1. single Mg adatom at a close-packed step on the Ir(100) surface: transition-state theory on PBEsol with r2SCAN+rVV10's prefactor (remark: the same calculation in r2SCAN+rVV10 missed its lab check on barriers) terrace diffusion hop rate per path at 25 °C 150 s⁻¹, terrace diffusion hop rate per path at 100 °C 19000 s⁻¹, terrace diffusion hop rate per path at 250 °C 5e+06 s⁻¹, terrace diffusion hop rate per path at 400 °C 1.1e+08 s⁻¹